DFT results

According to r2SCAN, O3SrTi in Pm-3m (cubic perovskite-type, shear loading on the (110)[1-10] system, other σij = 0) (remark: in r2SCAN the structure is unstable, or nearly so, even before it's strained) has a strain energy (at 1.4% shear strain) of 0.9 meV/atom, a strain energy (at 3.5% shear strain) of 5.5 meV/atom, a strain energy (at 7% shear strain) of 21.9 meV/atom, a strain energy (at 10.5% shear strain) of 48.4 meV/atom, a strain energy (at 14% shear strain) of 84.0 meV/atom and a strain energy (at 17.5% shear strain) of 127.4 meV/atom.
At the PBEsol level, Si-doped monoclinic Hf0.5Zr0.5O2 (P21/c) with 6.25% of cation sites substituted (film constrained in plane to the (111) net of the polar phase, biaxially strained by +3%, own lowest-energy orientation, alloy modeled by one Hf15Zr15Si2O64 SQS) (remark: not checked against measurements) shows a calculated band gap (counting any defect levels) of 3.7 eV.
According to LAK on r2SCAN geometries, an O atom (bonded to 1 In and 2 Ga; 3.91 Å from the defect) at interstitial H (charge -1; as a hydroxyl; nearest metals Ga at 2.4 Å, In at 2.6 Å, Ga at 2.9 Å, Ga at 3.0 Å and Ga at 3.1 Å) in amorphous In-Ga mixed oxide with a molar In-to-Ga ratio of 1:1 (remark: such values missed their lab check; a learned potential made the glass; metals trap two of the electrons, and in HSE06 such forms are almost never as stable as charge +1; includes a lasting rearrangement of the glass) has a quadrupole coupling C_Q of ¹⁷O of 5.13 MHz.
According to transition-state theory on HSE06-D3(BJ)//r2SCAN+rVV10, bis(cyclopentadienyl)dimethylhafnium adsorbed on Cu2O(100) with 5.6 bridging OH per nm² (a model of copper's native oxide) (1.43 nm² cell, gas at 10 Pa) (remark: not checked against measurements) has a log10 of the equilibrium fractional coverage by the intact molecule, ignoring reactions (250 °C) of -3.7.
According to RPBE ΔSCF on r2SCAN+rVV10 geometries, a surface Ni atom (bonded to 6 Al and 3 Ni, and to N of the adsorbate; 0.1 Å below the adsorbate-free surface's top heavy atom; one of 2 alike) beside adsorbed atomic N on clean (110) surface of NiAl (θ = 1.08 nm⁻²) (remark: its lab check passed, but had no case like this; a bond of the surface opens) has a core-level Ni 2p3/2 binding energy (from the Fermi level, calibrated to one measured line) of 852.68 eV and a core-level Ni 2p3/2 binding-energy shift (relative to the substrate's own line) of -0.20 eV.
At the HSE06 level, near-interfacial V_O defect with one S atom added, a-Al2O3 on a-InGaZnO4 (depth in a-Al2O3 = 0.6 Å, relative to interface 1) (remark: one site in one model; a lower structure may be missing; not checked against measurements) shows a binding energy (positive if bound) relative to a free S atom (Fermi level at the CBM of amorphous InGaZnO4) of 1.97 eV.
At the RPBE//rev-vdW-DF2 level, HF on (131)-oriented C54 TiSi2 with a mixed Si/Ti terminating layer (crystal axes chosen so that a < b < c) (remark: the same calculation in rev-vdW-DF2 missed its lab check) shows an adsorption energy (negative if bound) of -0.50 eV.
At the r2SCAN level, interstitial hydrogen in amorphous InGaZnO4 quenched at 3 K/ps (avg. over O positions bonded to 3 In) (remark: a learned potential made the glass; not checked against measurements) shows an energy relative to the average O site (charge +1) of -0.41 eV.
According to r2SCAN+rVV10, a free-standing (-111) film of 6 cation layers cut from monoclinic (P21/c) HfO2 (bare, doped with 1 Al for Hf and 1 interstitial H per 44 Å² cell, dopants in the middle layers) (remark: not checked against measurements) has a mean effective coordination number of Al of 5.5, a mean bond length of Al of 1.938 Å, a mean Bader charge of Al of 2.52 e, a shortest distance from Al to H of 2.22 Å and a mean change in the bond vectors far from the dopants of 0.03 Å.
According to HSE06 on r2SCAN+rVV10 geometries, ZrO2 (Pca2₁) (film orientation (111), biaxial strain -2%, switching mode uniform, path via tetragonal) has a calculated band gap (at the transition state) of 5.8 eV.
According to PBE0-D3(BJ), the gas-phase reaction AlHCl2 → AlHCl + Cl (remark: not checked against measurements) has a reaction enthalpy at 298 K of 480.1 kJ/mol and a reaction entropy at 298 K and 1 bar of 135 J/(mol K).
According to RPBE ΔSCF on r2SCAN+rVV10 geometries, a surface W atom (bonded to 10 W, and to 2 C and Mo of the adsorbate; 0.1 Å above the adsorbate-free surface's top heavy atom) beside reacted Mo(CO)6 (split into C5MoO5 (on W) and CO (on W)) on uncovered (110) face of tungsten (θ = 0.88 nm⁻²) (remark: its lab check passed, but had no case like this; other products may be lower) has a core-level W 4f7/2 binding energy (from the Fermi level, calibrated to one measured line) of 31.20 eV and a core-level W 4f7/2 binding-energy shift (relative to the substrate's own line) of -0.19 eV.
According to r2SCAN, an N vacancy near the interface of Si4O5N2 on Si(001) (0.1 Å into the amorphous Si4O5N2 from interface 2, at a site bonded to 3 Si, Fermi level at the VBM of Si, against N2 molecules) (remark: one site in one model; the defect moves or rebonds away from this site; not checked against measurements) has a formation energy (charge +1) of 2.57 eV and a formation energy (charge 0) of 3.32 eV.
At the HSE06 on r2SCAN geometries level, an O atom (bonded to 1 In and 2 Ga; 3.62 Å from the defect) at interstitial H (charge -1; as H on metal; nearest metals In at 1.8 Å, Ga at 2.1 Å, Ga at 3.1 Å, Ga at 3.4 Å and Ga at 3.7 Å) in amorphous In-Ga mixed oxide with a molar In-to-Ga ratio of 1:2 (remark: such values missed their lab check; a learned potential made the glass; usually not the lowest form at this charge) shows a quadrupole coupling C_Q of ¹⁷O of 4.92 MHz.
According to r2SCAN ΔSCF on r2SCAN+rVV10 geometries, a surface Al atom (bonded to F and 4 O, and to F of the adsorbate; 3.4 Å below the adsorbate-free surface's top heavy atom) beside reacted SiF4 (split into F3Si (on Al, F and O) and F (on Al)) on amorphous Al2O3 with 7.2 F per nm² (coverage 0.90 per nm²) (remark: its lab check passed, but had no case like this; one small patch, and a learned potential made the glass; the surface is metastable, as it has a lower form; other products may be lower) has a core-level Al 2p3/2 binding-energy shift (relative to the substrate's own line) of 0.47 eV, an initial-state part of the Al 2p3/2 shift (relative to the substrate's own line) of 0.30 eV and a final-state (screening) part of the Al 2p3/2 shift (relative to the substrate's own line) of 0.17 eV.
At the ωB97M-V//ωB97X-D3(BJ) level, the gas-phase dissociative electron attachment e⁻ + SnH2(NH2) → SnH2⁻ + NH2 (remark: not checked against measurements) shows a thermochemical threshold energy at 0 K of 0.94 eV.
At the RPBE level, MgO in Fm-3m (pure shear stress on the (110) plane in the [001] direction) shows a true shear stress (at 21% shear strain) of 28.2 GPa, a true shear stress (at 24.5% shear strain) of 32.2 GPa and a true shear stress (at 28% shear strain) of 35.6 GPa.
At the RPBE//r2SCAN+rVV10 level, the reaction Si-H* + BCl3 → Si-BCl2* + HCl (ligand exchange on a hydrogen-ended surface) on Si(100)-(2×1), with one H on each dimer atom (1.18 nm² cell) (remark: not checked against measurements) shows an activation barrier (from the adsorbed state) of 1.75 eV, a transition-state energy (relative to the separated reactants) of 1.95 eV, a reverse barrier (from the adsorbed products) of 0.94 eV and an overall barrier (largest rise from any state to a later one, desorption included) of 1.95 eV.
According to DD-PBE0 on r2SCAN geometries, an excess Cu atom in non-crystalline Zr2Al2O7 (averaged over the lowest-energy site in each cell) (remark: not checked against measurements; a learned potential made the glass) has a transition level above valence band (+2/+1) of 3.08 eV.
According to PBEsol, P21/c ZrO2 with 3.12% of the cations replaced by Zn and 3.12% by Mo (no applied stress, one SQS realization with cell contents Zr30ZnMoO64) (remark: not checked against measurements) has a mean optical permittivity of 5.45.
At the ωB97M-V//ωB97X-D3(BJ) level, gaseous TiMeF⁺ (cation of: fluoro(methyl)titanium) shows a ground-state spin multiplicity of 2.
At the B3LYP-D4/C-PCM level, the second intermediate in the aqueous cleavage of the Ge-Si bond of GeH(OH)2-SiH3 (a cluster model of SiGe) by OH⁻ (3 further explicit waters, etchant at 1 mol/L, associative path; at this point: with the bond broken and a new group on the center) shows a Ge-Si distance (bond to the leaving group) of 4.223 Å.
At the ωB97M-V//ωB97X-D3(BJ) level, gaseous SiH2(Me-amd) (name: (N,N'-dimethylacetamidinato)dihydridosilicon) (remark: not checked against measurements) shows an adiabatic electron affinity of 1.60 eV.
At the r2SCAN on r2SCAN+rVV10 geometries level, an unsupported (110) nanosheet comprising 8 cationic layers of orthorhombic Pca21-HfO2 (polar axis: c, biaxial strain: -3%, adsorbates: none) (remark: not checked against measurements) shows an energy of the equally strained crystal that it was cut from relative to the bulk monoclinic (P21/c) phase without strain of 168.5 meV per cation.